Computed values

An O atom (neighbours Zn at 1.85 Å (which has 4 O), Zn at 1.97 Å (4 O), In at 2.19 Å (5 O), Zn at 2.28 Å (5 O); 2.81 Å from the defect) at an O vacancy with one H 2.2 Å away (charge -1; as H on metal; the missing O was bonded to 1 In and 2 Ga; the metals nearest to the vacant site are Ga at 1.0 Å, Ga at 1.8 Å, In at 2.7 Å, In at 3.0 Å and Zn at 3.4 Å) in non-crystalline In–Ga–Zn oxide with [In]:[Ga]:[Zn] = 2:1:1 was studied in LAK ΔSCF on r2SCAN geometries (remark: not checked against measurements; a learned potential made the glass; metals trap two of the electrons, and in HSE06 such forms are almost never as stable as charge +1; without the cell's charged background, about 0.2 eV higher per unit of positive charge), where its oxygen 1s core-level binding energy minus its mean value in the film without defects equals -0.27 eV. An O atom (neighbours Zn at 1.96 Å (which has 4 O), Zn at 2.02 Å (4 O), Zn at 2.08 Å (3 O), In at 2.26 Å (6 O); 2.35 Å from the defect) at an O vacancy (charge 0; the missing O was bonded to 4 Zn; nearest metals Zn at 1.6 Å, Zn at 1.6 Å, Zn at 1.7 Å, Zn at 2.1 Å and Ga at 3.5 Å) in non-crystalline In–Ga–Zn oxide with [In]:[Ga]:[Zn] = 5:1:6 was studied in r2SCAN ΔSCF (remark: not checked against measurements; a learned potential made the glass), where its oxygen 1s core-level binding energy minus its mean value in the film without defects equals 0.04 eV. An O atom (bonded to 3 Hf at 2.02 to 2.07 Å; 2.3 Å from the defect's centre; 6.0 Å into the monoclinic HfO2 from the interface) at interstitial H (charge -1; 4.5 Å into the monoclinic HfO2 from the interface) in a stack of monoclinic HfO₂(001)/amorphous SiO₂ stack was studied in PBEsol ΔSCF on HSE06 geometries (remark: atoms' shifts narrowly missed their lab check; one small model of the interface), where its O 1s core-level shift (CLS) referenced to the same atom in the defect-free cell equals -0.15 eV, its ΔEB^initial(O 1s) vs. the same atom without the defect equals -0.15 eV and its core-hole screening contribution to the O 1s shift with respect to the same atom in the absence of the defect equals 0.00 eV. An O atom (neighbours Ga at 1.81 Å (which has 4 O), Ga at 1.88 Å (5 O), In at 2.16 Å (5 O); 2.51 Å from the defect) at an O vacancy holding one H (charge -1; as H on metal; the missing O was bonded to 1 In and 2 Ga; nearest metals Ga at 1.3 Å, Ga at 2.0 Å, In at 2.2 Å, Ga at 3.5 Å and Ga at 3.6 Å) in indium gallium oxide (amorphous, 1 In per 5 Ga) was studied in LAK ΔSCF on r2SCAN geometries (remark: not checked against measurements; a learned potential made the glass; metals trap two of the electrons, and in HSE06 such forms are almost never as stable as charge +1; without the cell's charged background, about 0.2 eV higher per unit of positive charge), where its oxygen 1s core-level binding energy minus its mean value in the film without defects equals -0.51 eV. Within HSE06 ΔSCF, an O atom (bonded to 1 H at 0.96 Å and 2 Al at 1.80 to 1.88 Å; bonded to the added H; 3.0 Å into the amorphous Al2O3 from the interface) at an O vacancy with added 2 H (charge +4; 2.4 Å into the amorphous Al2O3 from the interface) in a stack of amorphous Al₂O₃/amorphous SiO₂ heterostructure (remark: atoms' shifts narrowly missed their lab check; one small model of the interface; includes a wider rearrangement of the stack; an unsure alignment; atoms move off their sites; the passivant doesn't stay bonded at the defect) is found to have an O 1s core-level shift (CLS) referenced to the same atom in the defect-free cell of 3.82 eV. The v(Sc)-Hᵢ complex in cubic scandium sesquioxide (Ia3̄) (charge 0, on the Sc site with 6 O at 2.08 to 2.16 Å, atom: O with 1 H at 0.98 Å and 3 Sc at 2.15 to 2.24 Å, 1.0 Å from the defect) was studied in PBEsol ΔSCF on r2SCAN geometries (remark: such values missed their lab check), where its EB(O 1s) − EB(O 1s, perfect crystal) equals 1.39 eV. Within PBEsol ΔSCF on r2SCAN geometries, the O(N)-Sc(Ga) complex in wurtzite gallium mononitride (P6₃mc) (charge +1, atom: O with 3 Ga at 2.01 to 2.03 Å and 1 Sc at 2.08 Å, part of the defect) (remark: such values missed their lab check) is found to have an O 1s core-level binding energy shift relative to substitutional O on the N site in charge state +1 of -0.09 eV. Within r2SCAN ΔSCF, an added O atom (bonded to 6 Ti at 2.17 to 2.21 Å; 4.2 Å into the electrode from the electrode's outer plane) at O on N's site (4.2 Å into the electrode from the electrode's outer plane) in a stack of amorphous HfO₂ capacitor with TiN(001) electrodes (remark: atoms' shifts narrowly missed their lab check; one small model of the interface; the stack has a lower, rebuilt form; the shift's zero is unsure by a few tenths of an eV; includes this model's interface dipole) is found to have a ΔEB(O 1s) relative to the mean EB 3 to 5.5 Å from the metal in amorphous HfO₂ without the defect of 0.02 eV. Within HSE06 ΔSCF on r2SCAN+rVV10 geometries, an O atom (in C9H17N2O3Ti; bonded to O and C; accepting an H bond from O) of the adsorbed product of the step O-Ti(C5H5)(NMe2)2* + O3 → O-Ti(NMe2)2(C5H5O3)* (earlier: TiCp(NMe2)3 binds at O-H and loses NMe2 as HNMe2) on hydroxylated α-cristobalite SiO₂(101) (single silanols, 4.9 OH/nm²) (at a coverage of 0.61/nm²) (remark: not checked against measurements; the product may have lower forms; less sure, as electrons probably drifted into a level that the hole pulls down) is found to have a chemical shift ΔEb of the oxygen 1s binding energy relative to oxygen bonded to oxygen in O₃ vapour of -2.02 eV. Within LAK ΔSCF on r2SCAN geometries, an O atom (neighbours Ga at 1.79 Å (which has 4 O), In at 2.08 Å (5 O), In at 2.11 Å (6 O)) in non-crystalline In–Ga–Zn oxide with [In]:[Ga]:[Zn] = 2:3:1 (melt-quench model no. 8, without defects) (remark: not checked against measurements; a learned potential made the glass) is found to have an oxygen 1s core-level binding energy minus its mean value in the film without defects of -0.02 eV. A random atom in amorphous In-Ga-Zn oxide (In:Ga:Zn = 1:3:2) (defect-free) was studied in HSE06 ΔSCF on r2SCAN geometries (remark: not checked against measurements; a learned potential made the glass), where its O 1s core-level binding energy shift relative to the O average in the defect-free film, averaged over the 4 sites bonded to 1 Ga and 2 Zn equals -0.32 eV, its O 1s core-level binding energy shift relative to the O average in the defect-free film, averaged over the 3 sites bonded to 1 Ga and 3 Zn equals -0.25 eV, its O 1s core-level binding energy shift relative to the O average in the defect-free film, averaged over the 4 sites bonded to 2 In and 1 Ga equals -0.50 eV, its O 1s core-level binding energy shift relative to the O average in the defect-free film, averaged over the 7 sites bonded to 1 In and 2 Ga equals 0.13 eV, its avg. ΔBE(O 1s) (5 sites bonded to 1 In + 1 Ga + 1 Zn, vs. mean O BE of the defect-free film) equals -0.38 eV and its O 1s core-level binding energy shift relative to the O average in the defect-free film, averaged over the 3 sites bonded to 1 In and 3 Zn equals -0.41 eV. Within HSE06 ΔSCF on r2SCAN geometries, an O atom (neighbours Ga at 1.82 Å (which has 4 O), Ga at 1.83 Å (4 O), Zn at 2.05 Å (3 O); 2.93 Å from the defect) at an O vacancy holding two H (charge 0; as two H on metals; the missing O was bonded to 2 Ga and 1 Zn; nearest metals Ga at 1.7 Å, Ga at 2.0 Å, Zn at 2.4 Å, Zn at 3.0 Å and Zn at 3.3 Å) in gallium zinc oxide (amorphous, 1 Ga per 1 Zn) (remark: not checked against measurements; a learned potential made the glass) is found to have an oxygen 1s core-level binding energy minus its mean value in the film without defects of 0.36 eV. An O atom (neighbours Ga at 1.86 Å (which has 4 O), Ga at 1.89 Å (4 O), In at 2.17 Å (6 O)) in indium gallium oxide (amorphous, 1 In per 2 Ga) (melt-quench model no. 7, without defects) was studied in r2SCAN ΔSCF (remark: not checked against measurements; a learned potential made the glass), where its oxygen 1s core-level binding energy minus its mean value in the film without defects equals 0.08 eV. An O atom (bonded to 1 H at 1.00 Å and 2 Ge at 1.85 to 1.93 Å; bonded to the added H; 1.7 Å into the amorphous GeO2 from the interface) at interstitial H (charge +1; 1.7 Å into the amorphous GeO2 from the interface) in a stack of GeO₂/Ge(001) was studied in PBEsol ΔSCF on HSE06 geometries (remark: atoms' shifts narrowly missed their lab check; one small model of the interface), where its O 1s core-level shift (CLS) referenced to the same atom in the defect-free cell equals 2.43 eV, its ΔEB^initial(O 1s) vs. the same atom without the defect equals 2.13 eV and its core-hole screening contribution to the O 1s shift with respect to the same atom in the absence of the defect equals 0.30 eV. Within r2SCAN ΔSCF on HSE06 geometries, an O atom (bonded to 1 Si at 1.60 Å and 1 Sb at 2.01 Å with an angle of 112°; bonded to the added Sb; 2.9 Å into the amorphous SiO2 from the interface at the Si face (0001) of 4H-SiC) at a Si dangling bond (backed by three O) with Sb in place of the Si (charge 0; 4.8 Å into the amorphous SiO2 from the interface at the Si face (0001) of 4H-SiC) in a stack of SiO₂/4H-SiC structure with polar interfaces (remark: atoms' shifts narrowly missed their lab check; one small model of the interface) is found to have an O 1s core-level shift (CLS) referenced to the same atom in the defect-free cell of -1.00 eV. An O atom (bonded to 1 Al at 1.77 Å and 2 Zn at 1.88 to 2.02 Å; 2.8 Å from the defect's centre; 0.4 Å into the amorphous Al2O3 from the interface) at an O vacancy (charge 0; 0.1 Å into the amorphous Al2O3 from the interface) in a stack of amorphous Al₂O₃/amorphous InGaZn₄O₇ heterostructure was studied in PBEsol ΔSCF on HSE06 geometries (remark: atoms' shifts narrowly missed their lab check; one small model of the interface; includes a wider rearrangement of the stack), where its O 1s core-level shift (CLS) referenced to the same atom in the defect-free cell equals -0.39 eV, its ΔEB^initial(O 1s) vs. the same atom without the defect equals -0.22 eV and its core-hole screening contribution to the O 1s shift with respect to the same atom in the absence of the defect equals -0.17 eV. An O atom (bonded to 1 H at 1.02 Å and 3 In at 2.17 to 2.26 Å; bonded to the added H; 3.4 Å into the amorphous In2O3 from the interface) at an O vacancy with added 2 H (charge +4; 5.2 Å into the amorphous In2O3 from the interface) in a stack of amorphous HfO₂/amorphous In₂O₃ heterostructure was studied in HSE06 ΔSCF (remark: atoms' shifts narrowly missed their lab check; one small model of the interface; includes a wider rearrangement of the stack; an unsure alignment; the passivant doesn't stay bonded at the defect), where its O 1s core-level shift (CLS) referenced to the same atom in the defect-free cell equals 2.11 eV. An O atom (of a hydroxyl; neighbours In at 2.16 Å (which has 6 O), In at 2.20 Å (6 O), In at 2.36 Å (6 O); H at 0.975 Å; 0.98 Å from the defect) at interstitial H (charge +1; as a hydroxyl; nearest metals In at 2.5 Å, Zn at 2.6 Å, In at 2.6 Å, Zn at 2.7 Å and Zn at 2.8 Å) in non-crystalline In–Ga–Zn oxide with [In]:[Ga]:[Zn] = 2:1:3 was studied in r2SCAN ΔSCF (remark: a learned potential made the glass; without the cell's charged background, about 0.2 eV higher per unit of positive charge), where its oxygen 1s core-level binding energy minus its mean value in the film without defects equals 1.61 eV. Within RPBE ΔSCF on r2SCAN+rVV10 geometries, an O atom (bonded to C, and to Pd of the surface) of intact adsorbed acetic acid on bare Pd(111) slab (at a coverage of 0.95/nm²) (remark: not checked against measurements) is found to have a ΔBE(O 1s) vs. O bonded to C in AcOH(g) (adsorbate-free surface work function Φ added) of -1.29 eV. An O atom (bonded to 1 Ti at 1.74 Å, 1 Al at 1.97 Å and 1 In at 2.44 Å; bonded to the added Ti; 0.7 Å into the amorphous In3GaZn2O8 from the interface) at Ti on In's site with added H (charge +2; 1.9 Å into the amorphous In3GaZn2O8 from the interface) in a stack of amorphous Al₂O₃/amorphous In₃GaZn₂O₈ heterostructure was studied in PBEsol ΔSCF on HSE06 geometries (remark: atoms' shifts narrowly missed their lab check; one small model of the interface), where its O 1s core-level shift (CLS) referenced to the same atom in the defect-free cell equals 0.84 eV, its ΔEB^initial(O 1s) vs. the same atom without the defect equals 1.06 eV and its core-hole screening contribution to the O 1s shift with respect to the same atom in the absence of the defect equals -0.22 eV. Within PBEsol ΔSCF on r2SCAN+rVV10 geometries, an O atom (bonded to C, and to Zr of the surface) of intact adsorbed butanal on hydroxylated m-ZrO₂(1̄11) at a bridging OH coverage of 4.5 nm⁻² (at a coverage of 0.75/nm²) (remark: not checked against measurements; a bond of the surface opens) is found to have a core-level O 1s binding-energy shift (relative to O bonded to C in gaseous butanal) of -2.79 eV. An O atom (neighbours In at 2.08 Å (which has 5 O), In at 2.14 Å (5 O), In at 2.17 Å (5 O); 3.99 Å from the defect) at interstitial H (charge -1; as H on metal; nearest metals In at 1.9 Å, In at 2.0 Å, Zn at 2.7 Å, In at 2.9 Å and In at 3.5 Å) in indium zinc oxide (amorphous, 5 In per 1 Zn) was studied in LAK ΔSCF on r2SCAN geometries (remark: not checked against measurements; a learned potential made the glass; usually not the lowest form at this charge; includes a lasting rearrangement of the glass; without the cell's charged background, about 0.2 eV higher per unit of positive charge), where its oxygen 1s core-level binding energy minus its mean value in the film without defects equals -0.34 eV. Within LAK ΔSCF on r2SCAN geometries, an O atom (neighbours Zn at 2.00 Å (which has 4 O), Zn at 2.01 Å (4 O), Zn at 2.06 Å (4 O), In at 2.06 Å (4 O); 2.26 Å from the defect) at an O vacancy (charge +2; the missing O was bonded to 2 In and 2 Zn; nearest metals Zn at 2.2 Å, In at 2.5 Å, In at 2.6 Å, Zn at 2.7 Å and Zn at 3.1 Å) in indium zinc oxide (amorphous, 1 In per 2 Zn) (remark: not checked against measurements; a learned potential made the glass; without the cell's charged background, about 0.2 eV higher per unit of positive charge) is found to have an oxygen 1s core-level binding energy minus its mean value in the film without defects of 0.65 eV. An O atom (neighbours Zn at 1.94 Å (which has 4 O), Zn at 1.94 Å (4 O), In at 2.06 Å (5 O)) in indium zinc oxide (amorphous, 1 In per 5 Zn) (melt-quench model no. 6, without defects) was studied in LAK ΔSCF on r2SCAN geometries (remark: not checked against measurements; a learned potential made the glass), where its oxygen 1s core-level binding energy minus its mean value in the film without defects equals -0.20 eV. Within RPBE ΔSCF on r2SCAN+rVV10 geometries, an O atom (in CH3O; bonded to C, and to 3 Ti of the surface) of reacted MeOH (split into CH3O (on Ti) and H (on Ti)) on bare Ti(0001) slab (at a coverage of 0.84/nm²) (remark: not checked against measurements; other products may be lower) is found to have a core-level O 1s binding-energy shift (relative to O bonded to H and C in gaseous MeOH, after adding the adsorbate-free surface's work function) of -2.40 eV. Within HSE06 ΔSCF, an O atom (bonded to 1 H at 0.96 Å and 2 Ga at 1.86 to 1.99 Å; bonded to the added H; 3.7 Å into the amorphous InGa3Zn2O8 from the interface) at an O vacancy with added H (charge +3; 4.2 Å into the amorphous InGa3Zn2O8 from the interface) in a stack of amorphous HfO₂/amorphous InGa₃Zn₂O₈ heterostructure (remark: atoms' shifts narrowly missed their lab check; one small model of the interface; includes a wider rearrangement of the stack; atoms move off their sites; the passivant doesn't stay bonded at the defect) is found to have an O 1s core-level shift (CLS) referenced to the same atom in the defect-free cell of 2.77 eV. The Y(Hf)-Zr(Hf) complex in monoclinic hafnium(IV) oxide (charge -1, atom: O with 1 Zr at 1.99 Å, 1 Hf at 2.08 Å and 1 Y at 2.17 Å, 2.0 Å from the defect) was studied in HSE06 ΔSCF on r2SCAN geometries (remark: such values missed their lab check), where its oxygen 1s core-electron binding energy minus its value at the same site in the defect-free lattice equals -0.57 eV and its O 1s core-level shift with respect to the site-averaged pristine bulk value equals -0.83 eV. Within PBEsol ΔSCF on HSE06 geometries, an O atom (bonded to 1 Si at 1.63 Å and 2 In at 2.19 to 2.44 Å; 3.4 Å from the defect's centre; 1.8 Å into the amorphous InGaZnO4 from the interface) at an O vacancy with added N (charge -1; 1.3 Å into the amorphous InGaZnO4 from the interface) in a stack of amorphous SiO₂/amorphous InGaZnO₄ heterostructure (remark: atoms' shifts narrowly missed their lab check; one small model of the interface) is found to have an O 1s core-level shift (CLS) referenced to the same atom in the defect-free cell of -0.52 eV, a ΔEB^initial(O 1s) vs. the same atom without the defect of -0.41 eV and a core-hole screening contribution to the O 1s shift with respect to the same atom in the absence of the defect of -0.11 eV. Within PBEsol ΔSCF on r2SCAN+rVV10 geometries, an O atom (bonded to H and C, and to 2 Ta of the surface) of intact adsorbed HCOOH on bare Ta(110) slab (at a coverage of 0.81/nm²) (remark: not checked against measurements) is found to have an O 1s CLS with the bare substrate's work function added, vs. gaseous HCOOH (O site bonded to H and C) of -1.64 eV. An O atom (of a hydroxyl; neighbours Zn at 2.00 Å (which has 4 O), Zn at 2.05 Å (3 O), Zn at 2.05 Å (6 O); H at 0.980 Å; 0.98 Å from the defect) at interstitial H (charge -1; as a hydroxyl; nearest metals Zn at 2.5 Å, Zn at 2.5 Å, Zn at 2.7 Å, Ga at 2.8 Å and In at 3.1 Å) in non-crystalline In–Ga–Zn oxide with [In]:[Ga]:[Zn] = 1:1:2 was studied in r2SCAN ΔSCF (remark: a learned potential made the glass; it may ionize in a larger cell; metals trap two of the electrons, and in HSE06 such forms are almost never as stable as charge +1; includes a lasting rearrangement of the glass; without the cell's charged background, about 0.2 eV higher per unit of positive charge), where its oxygen 1s core-level binding energy minus its mean value in the film without defects equals 0.76 eV. Within PBEsol ΔSCF on HSE06 geometries, an O atom (bonded to 1 Si at 1.62 Å and 1 Hf at 1.95 Å with an angle of 144°; 4.9 Å from the defect's centre; 2.0 Å into the amorphous SiO2 from the SiO2/HfO2 interface nearest the channel's upper face) at an O vacancy (charge 0; 0.6 Å into the amorphous SiO2 from the SiO2/HfO2 interface nearest the channel's upper face) in a stack of HfO₂-on-SiO₂ dielectric stack on the (110) surface of silicon (remark: atoms' shifts narrowly missed their lab check; one small model of the interface) is found to have an O 1s core-level shift (CLS) referenced to the same atom in the defect-free cell of -0.08 eV, a ΔEB^initial(O 1s) vs. the same atom without the defect of -0.07 eV and a core-hole screening contribution to the O 1s shift with respect to the same atom in the absence of the defect of -0.01 eV. Within r2SCAN ΔSCF on r2SCAN+rVV10 geometries, an O atom (bonded to H and C; donating an H bond to O) of intact adsorbed 2,2,6,6-tetramethyl-3,5-heptanedione (enol) on bare Cu(111) (coverage 0.67 per nm²) (remark: not checked against measurements) is found to have a core-level O 1s binding-energy shift (relative to O bonded to H and C in gaseous Hthd, after adding the adsorbate-free surface's work function) of -0.54 eV, an initial-state part of the O 1s shift (relative to O bonded to H and C in gaseous Hthd, after adding the adsorbate-free surface's work function) of 1.60 eV and a final-state (screening) part of the O 1s shift (relative to O bonded to H and C in gaseous Hthd, after adding the adsorbate-free surface's work function) of -2.14 eV.